compound  symmetry  theory  volume [Å³/atom]
tetragonal Ti₃CoZn₂  P4/mmm, tetragonal  DFT-r2SCAN  14.4
orthorhombic V₄WSn  Cmmm, orthorhombic  DFT-PBEsol  14.7
Sr4YPt4  C2/m  DFT-r2SCAN  27.8
monoclinic Y₅TaNbO₁₂  C2, monoclinic  DFT-PBEsol  13.2